The neutral Si vacancy (V_Si) in willemite-II Si3N4 (calculated in a cell of 28 atoms) was studied in GGA-PBEsol, where its total spin magnetic moment of the cell equals 4 μB.